Calculated properties

Ni(111) + adatom, reaction NiCl2(N2H4)2* → NiCl2(N2H4)2(g) at the added Ni atom (originally bonded to 3 Ni), 1.30 nm² surface cell by rev-vdW-DF2//r²SCAN+rVV10 (remark: not checked against measurements; a state may be metastable; another spin state is close in energy) -> ΔE_des of the etch product 2.44 eV
gallium nitride, defect pair of a vacant gallium site and beryllium replacing gallium, charge -2, spin 1, about C1 symmetry, nucleus: Ga with 4 N at 1.93 to 1.97 Å, 1.93 Å from the atom with the most spin by HSE06 (remark: the isotropic part lacks core polarization) -> ⁶⁹Ga isotropic hyperfine coupling -58.3 MHz, Ga-69 dipolar hyperfine constant A_dip (A∥ = A_iso + 2A_dip) 2.08 MHz
wurtzite AlN (P63mc), Y on Al's site next to interstitial H, charge +1, atom: Y with 5 N at 2.15 to 2.88 Å, part of the defect by HSE06 ΔSCF on r²SCAN geometries (remark: such values missed their lab check, which had only other elements) -> Y 3d core-level shift with respect to Y_Al in the 0 charge state 1.11 eV
gas-phase dissociative electron attachment e⁻ + MgCp(iPr) → MgCp⁻ + iPr by PBE0-D3(BJ)//ωB97X-D3(BJ) (remark: not checked against measurements) -> thermodynamic threshold (T = 0 K) 1.12 eV
monoclinic gallium oxide, defect pair of lithium in an interstitial position and calcium replacing gallium, charge state 0, at the Ga site coordinated by 6 O at 1.94–2.07 Å by r2SCAN -> average Bader charge of 2 O atoms 3.0 Å from the defect center -1.34 e, Bader charge of one Ga atom 3.1 Å from the defect center 1.88 e, Bader charge of one O atom 3.3 Å from the defect center -1.32 e, Bader charge of one O atom 3.5 Å from the defect center -1.32 e, Bader charge of one Ga atom 3.8 Å from the defect center 1.88 e, Bader charge of one O atom 4.2 Å from the defect center -1.32 e
amorphous SiO2 with 4.1 OH/nm², reaction O-H* + O-PCl2* → (O)2PCl* + HCl (later ligand exchange; following O-H* + PCl3 → O-PCl2* + HCl; the grafted P is bonded to one O of the surface), 1.45 nm² surface cell by ωB97M-V//r²SCAN+rVV10 with a CCSD(T) cluster correction (remark: r2SCAN+rVV10 missed its lab check on barriers; one patch of a glass that a learned potential made) -> barrier height 1.48 eV, energy barrier of the reverse surface reaction, from adsorbed products 1.58 eV
splitting of Ir(CH2CHCH2)3* into Ir(CH2CHCH2)2* and CH2CHCH2* on the (111) face of iridium with preadsorbed oxygen at 7.4 × 10¹⁴ cm⁻², surface cell area 1.61 nm² by r²SCAN+rVV10//rev-vdW-DF2 (remark: the same calculation in rev-vdW-DF2 missed its lab check on clean surfaces' barriers; it binds differently on the clean surface; the clean surface's value is doubtful) -> TS energy shift, covered minus clean surface, gas-referenced 0.27 eV
heavily Sb-doped In2O3 (Ia-3) with 3.12% substitution on the In sublattice (9.5×10²⁰ cm⁻³), periodic supercell, dopant charge state q = 0, site next to 6 O, undoped r2SCAN cell parameters, site point group -3, SOC not included by TASK on r²SCAN geometries (remark: not checked against measurements; another form is close in energy, and other methods may prefer it) -> Fermi level position above the conduction band edge of the undoped host in the rigid-band approximation (RBA) at the same electron count 1.593 eV, DOS at the Fermi level in the rigid-band approximation (undoped host, same electron density) 2.4e+21 per eV per cm³
SiBrI3 adsorbed on the silicon-terminated (021) face of the C49 polymorph of TiSi2 (a axis shortest, b axis longest) by r²SCAN+rVV10//rev-vdW-DF2 (remark: the same calculation in rev-vdW-DF2 missed its lab check; some starts fell apart, so it may be short-lived) -> binding energy to the surface (negative if bound) -0.59 eV, energy of formation from HBr(g), SiH4(g), HI(g) and H2(g) -3.43 eV
gaseous Ni(acac)2, name: bis(acetylacetonato)nickel by G0W0@ωB97X-D3(BJ)//ωB97X-D3(BJ) (remark: not checked against measurements; a ground state's spin is unsure; spin-contaminated) -> binding energy of occupied level 25, counted from the highest, with levels of like energy grouped 16.2 eV, binding energy of occupied level 26, counted from the highest, with levels of like energy grouped 16.3 eV, binding energy of occupied level 27, counted from the highest, with levels of like energy grouped 16.6 eV, binding energy of occupied level 28, counted from the highest, with levels of like energy grouped 17.1 eV, binding energy of occupied level 29, counted from the highest, with levels of like energy grouped 18.3 eV, binding energy of occupied level 30, counted from the highest, with levels of like energy grouped 19.2 eV
amorphous 10:1:1 indium-gallium-zinc oxide, O atom (bonded to 4 In; 3.49 Å from the defect) at interstitial H (charge +1; as a hydroxyl; nearest metals Zn at 2.5 Å, In at 2.8 Å, In at 2.9 Å, In at 3.0 Å and In at 3.0 Å) by LAK on r²SCAN geometries (remark: such values missed their lab check; a learned potential made the glass; the structure isn't a minimum in HSE06; includes a lasting rearrangement of the glass) -> NQCC C_Q for ¹⁷O -2.92 MHz
monoclinic zirconia (P2_1/c), nickel replacing zirconium, total magnetic moment 2 μB for q = +2 and 1 μB for q = +1, metastable configuration at q = +1 by DD-r²SCAN (remark: the same atoms are lower as another defect; such values missed their lab check) -> effective phonon energy ħΩ in charge state +2, along the +2/+1 configuration coordinate 35 meV, Franck–Condon energy E_FC in final charge state +1, from the ground-state geometry of initial charge state +2 1.15 eV, mean number of phonons emitted (Huang–Rhys factor) on relaxing in charge state +1 from the charge +2 geometry 26, effective phonon energy ħΩ in charge state +1, along the +2/+1 configuration coordinate 38 meV
H2PO4⁻-mediated Sn–O bond scission in the SnO2 model cluster Sn(OH)3-OSn(OH)3 in water, 3 added explicit waters, c(etchant) = 1 mol/L, via initial addition of the new group to the metal by LC-ωPBE-D3(BJ)/SMD//B3LYP-D4 (remark: this method missed its lab check; no saddle was found, so a constrained structure stands in for it; includes the metal's uptake of water; the metal may hold too few waters; forms with a further bridge, which can be much lower, were left out) -> G(TS2) − G(separated reactants) for the Sn–O bond-breaking step at 25 °C -84.5 kJ mol⁻¹
monoclinic hafnium oxide (P2_1/c), defect pair of a vacant oxygen site and niobium replacing hafnium, charge -1, spin 1, on the O site with 4 Hf at a mean 2.20 Å, about C1 symmetry, nucleus: O with 3 Hf at 2.14 to 2.17 Å and 1 Nb at 2.24 Å, 2.24 Å from the atom with the most spin by DD-PBE0 on HSE06 geometries (remark: the sign means little, as η is near 1) -> oxygen-17 quadrupole coupling constant (QCC) 0.60 MHz
alpha-Al2O3 (R-3c), vanadium (V, which isn't a vacancy) on Al's site, net spin 0 μB at charge +2 and 1 μB at charge +1 by DD-r²SCAN + one-dimensional multiphonon theory with HSE06 coupling (remark: such values missed their lab check badly, and real capture can be far faster) -> direct multiphonon-emission cross section for valence-band hole capture at room temperature, q = +1 1.2e-19 cm²
clean (010)-oriented NiSi surface (Pnma convention, b shorter than a and c), surface Ni atom (bonded to 4 Si, and to I and Hf of the adsorbate; 0.2 Å above the adsorbate-free surface's top heavy atom) beside reacted HfI4 (split into HfI2 (on Ni and Si), I (on Ni) and I (on Si)), at a coverage of 0.89/nm² by RPBE ΔSCF on r²SCAN+rVV10 geometries (remark: its lab check passed, but had no case like this; the thin slab distorts; the surface is metastable, as it has a lower form; other products may be lower) -> Ni 2p3/2 BE shift from the substrate signal -0.69 eV
gaseous Ti(CH2Ph)Cl3, name: (benzyl)trichlorotitanium by G0W0@ωB97X-D3(BJ)//ωB97X-D3(BJ) (remark: not checked against measurements) -> binding energy of occupied level 1, counted from the highest, with levels of like energy grouped 8.7 eV, binding energy of occupied level 2, counted from the highest, with levels of like energy grouped 9.5 eV, binding energy of occupied level 3, counted from the highest, with levels of like energy grouped 11.3 eV, binding energy of occupied level 4, counted from the highest, with levels of like energy grouped 11.5 eV, binding energy of occupied level 5, counted from the highest, with levels of like energy grouped 11.8 eV, binding energy of occupied level 6, counted from the highest, with levels of like energy grouped 12.2 eV
amorphous 1:1:4 indium-gallium-zinc oxide, O atom (bonded to 2 In and 2 Zn; 3.31 Å from the defect) at an O vacancy (charge 0; the missing O was bonded to 1 In and 2 Zn; nearest metals Zn at 1.6 Å, Zn at 1.7 Å, In at 1.8 Å, Zn at 2.8 Å and In at 3.0 Å) by r2SCAN (remark: such values missed their lab check; a learned potential made the glass) -> NQCC C_Q for ¹⁷O -1.83 MHz, η (EFG) 0.49
aqueous cleavage of the Si-O bond of SiF-O at a corner of the cage Si4O6, whose other corners bear H (a cluster model of SiO2) by F⁻, 3 extra explicit H2O, [etchant] = 1 M, associative pathway by LC-ωPBE-D3(BJ)/SMD//B3LYP-D4 (remark: this method missed its lab check; the change with temperature is unreliable) -> lg(k/s⁻¹) per bond from Eyring theory at 80 °C and c(etchant) = 1 mol/L 5.4
Al(C2H5)3–I bond-breaking step Al(C2H5)3I* → Al(C2H5)3* + I* on Al-terminated D023-ZrAl3(110) by r²SCAN+rVV10//rev-vdW-DF2 (remark: this method puts whole depositions too far uphill) -> Δ_rE for separately adsorbed species -0.72 eV
ligand-exchange pathway from HfH2F2 + SiH4 to HfH3F + SiH3F in the gas phase by transition-state theory with Eckart tunneling on CCSD(T)//ωB97X-D3(BJ) (remark: not checked against measurements; its basis overbinds saddles with such heavy atoms, so the barrier is probably too low) -> log10 of the high-pressure-limit rate constant (cm³ molecule⁻¹ s⁻¹) at 100 °C -28.2, log10 of the high-pressure-limit rate constant (cm³ molecule⁻¹ s⁻¹) at 200 °C -25.1, log10 of the high-pressure-limit rate constant (cm³ molecule⁻¹ s⁻¹) at 300 °C -23.0, log10 of the high-pressure-limit rate constant (cm³ molecule⁻¹ s⁻¹) at 400 °C -21.5
AlEt3 adsorbed on fluorinated anatase TiO2(101), with 5.2 terminal F and 5.2 bridging F per nm², coverage 0.86 per nm², reacted: split into AlC2H5 (on F) and C4H10 (unbound), 2 Al-C bonds opened and 1 C-C bond formed by RPBE-D3//r²SCAN+rVV10 (remark: not checked against measurements; electrons probably enter the slab's conduction band, so it's sensitive to the cell and method; counts from the monomer, though the vapour can be largely dimers; other products may be lower) -> ΔE_ads, reactive, from the gas phase (exothermic < 0) -4.13 eV
second intermediate of Si-O bond breaking in the aqueous etching of SiO2 by H3PO4 (modeled with the Si(OH)3-OSiH3 cluster), 6 further explicit waters, etchant at 1 mol/L, associative path; at this point: adduct by ωB97M-V/SMD//B3LYP-D4 (remark: a structure keeps a stray imaginary mode) -> bond order (Wiberg) of the Si–O linkage to the departing fragment 0.41, IAO partial charge of the central Si 1.87 e, q_IAO(leaving O) -0.85 e
disilicon dinitride oxide (Cmc2_1), antisite oxygen on the nitrogen sublattice, N↑ − N↓ equivalent to 0 μB at q = +1 and 1 μB at q = 0 by r2SCAN (remark: one charge is never the lowest (negative U)) -> ΔQ (+1/0) 5.32 amu^½ Å, largest shift in atomic position between the relaxed +1 and 0 charge states 0.91 Å
zinc-blende CdTe (F-43m), F on Te's site, net spin 1 μB at charge 0 and 0 μB at charge -1 by HISS + one-dimensional multiphonon theory with HSE06 coupling (remark: one charge is never the lowest (negative U); it has rearranged away from the named sites; one vibration describes it poorly; from an extrapolated curve; other routes probably dominate; such values missed their lab check badly, and real capture can be far faster) -> direct multiphonon-emission cross section for valence-band hole capture at room temperature, q = -1 5.1e-18 cm²
hexagonal La2O3 (P-3m1), Sr on La's site next to a vacancy of O, charge +1, on the O site with 4 La at 2.37 to 2.45 Å by r2SCAN -> Bader charge of one O atom 4.8 Å from the defect center -1.37 e, Bader charge of one La atom 5.0 Å from the defect center 2.08 e, average Bader charge of 3 O atoms 5.7 Å from the defect center -1.42 e
a-InGaZnO4 at a low density of 5.24 g/cm³, metal atom (of those within 4 Å) whose 1s level changes most at interstitial H (charge +1) by LAK on r²SCAN geometries (remark: such values missed their lab check; a learned potential made the glass; some sites aren't minima in HSE06; some sites include a lasting rearrangement of the glass) -> gallium-71 quadrupolar coupling magnitude C_Q averaged across 13 sites where the atom is gallium 15.9 MHz, minimum absolute ⁷¹Ga quadrupolar coupling constant C_Q among 13 sites where that atom is Ga 7.0 MHz, upper end of the range of unsigned ⁷¹Ga quadrupole couplings C_Q at 13 such gallium sites 28.6 MHz, site-to-site variation (1σ) in the magnitude of the ⁷¹Ga nuclear quadrupole coupling constant C_Q among 13 gallium sites 6.0 MHz
clean (110)-oriented In0.5Ga0.5As surface, O atom (bonded to H and C; donating an H bond to O) of intact adsorbed acetylacetone (enol), at a coverage of 0.69/nm² by r²SCAN on r²SCAN+rVV10 geometries (remark: the alloy is an ordered stand-in; less sure, as electrons probably drifted into a level that the hole pulls down) -> QTAIM charge of O in the presence of the core hole, including the hole's charge -0.77 e, Bader electron gain ΔN of the adsorbate in response to core ionization (overestimates the transferred charge) 0.29
Mg on Al sites at the (211) twin boundary in θ-CuAl2, solute on the Al site 3.3 Å away from the interface plane, boundary area of 0.74 nm² per solute atom by r2SCAN (remark: not checked against measurements) -> segregation energy E_seg (zero: solute substituting in bulk CuAl2, negative: bound) -0.13 eV
gaseous SiH3(OEt), name: ethoxysilane by binary-encounter-Bethe (BEB) theory on G0W0 levels//ωB97X-D3(BJ) (remark: not checked against measurements) -> energy of the electron-impact ionisation cross-section maximum 74 eV
amorphous In-Ga-Zn oxide (In:Ga:Zn = 1:4:1), O atom (bonded to 3 Ga; 3.34 Å from the defect) at interstitial H (charge +1; as a hydroxyl; nearest metals Ga at 2.3 Å, Ga at 2.4 Å, Ga at 2.7 Å, Ga at 3.0 Å and Ga at 3.0 Å) by r2SCAN (remark: not checked against measurements; a learned potential made the glass; without the cell's charged background, about 0.2 eV higher per unit of positive charge; with the core hole its sign may differ) -> initial-state O 1s core-level binding energy shift relative to the O average in the defect-free film 0.39 eV, O 1s binding energy shift without final-state effects, relative to the same atom in the absence of the defect 0.30 eV
4L GaSe (AbbA/CaaC/AbbA/BccB), anion positions in capital letters, lowest atomic plane first by rev-vdW-DF2 (remark: not checked against measurements) -> computed E_g 1.02 eV